Computed values

When the junction between Al₀.₅₆₂₅Ga₀.₄₃₇₅As and InP, (001) orientation, at the in-plane lattice constant of In₀.₇₅Ga₀.₂₅P is calculated with HSE06 + spin-orbit coupling, the electron barrier from the first layer into the second is -0.487 eV, the hole barrier from the first layer into the second is 0.130 eV, the calculated first layer's gap is 1.77 eV and the calculated second layer's gap is 1.41 eV. We ran HSE06 + spin-orbit coupling on InAs/In0.9375Ga0.0625As0.5P0.5 on In0.81Al0.19As(001) and found that its electron barrier from the first layer into the second is 0.226 eV, its hole barrier from the first layer into the second is 0.228 eV, its calculated first layer's gap is 0.313 eV and its calculated second layer's gap is 0.766 eV. When the junction between In₀.₁₈₇₅Al₀.₃₁₂₅Ga₀.₅P and GaAs, (001) orientation, at the in-plane lattice constant of GaAs is calculated with HSE06 + spin-orbit coupling, the electron barrier from the first layer into the second is -0.0903 eV, the hole barrier from the first layer into the second is -0.551 eV, the calculated first layer's gap is 1.95 eV and the calculated second layer's gap is 1.30 eV. We ran HSE06 + spin-orbit coupling on InAs/In0.625Ga0.375As on In0.625Ga0.375As(001) and found that its electron barrier from the first layer into the second is 0.0819 eV, its hole barrier from the first layer into the second is 0.113 eV, its calculated first layer's gap is 0.325 eV and its calculated second layer's gap is 0.520 eV. We ran HSE06 + spin-orbit coupling on In0.5625Ga0.4375P/In0.4375Ga0.5625As0.875P0.125 on GaP0.5Sb0.5(001) and found that its electron barrier from the first layer into the second is -0.376 eV, its hole barrier from the first layer into the second is -0.380 eV, its calculated first layer's gap is 1.63 eV and its calculated second layer's gap is 0.876 eV. When the junction between In₀.₂₅Ga₀.₇₅As and In₀.₀₆₂₅Al₀.₃₇₅Ga₀.₅₆₂₅As, (001) orientation, at the in-plane lattice constant of InP is calculated with HSE06 + spin-orbit coupling, the electron barrier from the first layer into the second is 0.469 eV, the hole barrier from the first layer into the second is 0.132 eV, the calculated first layer's gap is 0.609 eV and the calculated second layer's gap is 1.21 eV. We ran HSE06 + spin-orbit coupling on the junction between InP and In₀.₁₈₇₅Al₀.₃₁₂₅Ga₀.₅As₀.₈₁₂₅P₀.₁₈₇₅, (110) orientation, at the in-plane lattice constant of InP and found that its electron barrier from the first layer into the second is 0.0415 eV, its hole barrier from the first layer into the second is -0.347 eV, its calculated first layer's gap is 1.38 eV and its calculated second layer's gap is 1.08 eV. When InP0.6875Sb0.3125/InP on InP(001) is calculated with HSE06 + spin-orbit coupling, the electron barrier from the first layer into the second is 0.0310 eV and the calculated second layer's gap is 1.38 eV. We ran HSE06 + spin-orbit coupling on Hg0.5625Zn0.4375Se/Hg0.5625Cd0.4375S on InP(001) and found that its electron barrier from the first layer into the second is -0.0804 eV, its hole barrier from the first layer into the second is 0.434 eV, its calculated first layer's gap is 0.690 eV and its calculated second layer's gap is 1.04 eV. When GaAs/GaAs0.6875Sb0.3125 on GaAs(001) is calculated with HSE06 + spin-orbit coupling, the electron barrier from the first layer into the second is 0.0780 eV, the hole barrier from the first layer into the second is -0.474 eV, the calculated first layer's gap is 1.30 eV and the calculated second layer's gap is 0.909 eV. When the junction between Al₀.₉₃₇₅Ga₀.₀₆₂₅N and Al₀.₆₂₅Ga₀.₃₇₅N, (0001) orientation, at the in-plane lattice constant of GaN is calculated with HSE06 + spin-orbit coupling, the electron barrier from the first layer into the second is -0.479 eV, the calculated first layer's gap is 4.93 eV and the calculated second layer's gap is 4.31 eV. We ran HSE06 + spin-orbit coupling on Al0.1875Ga0.8125N/In0.125Al0.5Ga0.375N on Al0.1875Ga0.8125N(0001) and found that its electron barrier from the first layer into the second is -0.0639 eV, its calculated first layer's gap is 3.60 eV and its calculated second layer's gap is 3.52 eV. We ran HSE06 + spin-orbit coupling on In0.1875Ga0.8125Sb/In0.25Al0.75Sb on InAs(001) and found that its electron barrier from the first layer into the second is 0.480 eV, its hole barrier from the first layer into the second is 0.307 eV, its calculated first layer's gap is 0.439 eV and its calculated second layer's gap is 1.23 eV. We ran HSE06 + spin-orbit coupling on the junction between Hg₀.₆₂₅Zn₀.₃₇₅S and Hg₀.₃₁₂₅Cd₀.₆₈₇₅Se, (001) orientation, at the in-plane lattice constant of InP and found that its electron barrier from the first layer into the second is -0.0606 eV, its hole barrier from the first layer into the second is -0.284 eV, its calculated first layer's gap is 1.07 eV and its calculated second layer's gap is 0.726 eV. We ran HSE06 + spin-orbit coupling on the junction between Al₀.₆₂₅Ga₀.₃₇₅As and In₀.₂₅Al₀.₇₅P, (001) orientation, at the in-plane lattice constant of In₀.₂₅Al₀.₇₅P and found that its electron barrier from the first layer into the second is -0.266 eV, its hole barrier from the first layer into the second is 0.640 eV, its calculated first layer's gap is 1.82 eV and its calculated second layer's gap is 2.20 eV. When the junction between InP and In₀.₄₃₇₅Al₀.₅₆₂₅As, (001) orientation, at the in-plane lattice constant of InP is calculated with HSE06 + spin-orbit coupling, the electron barrier from the first layer into the second is 0.310 eV, the hole barrier from the first layer into the second is -0.167 eV, the calculated first layer's gap is 1.38 eV and the calculated second layer's gap is 1.53 eV.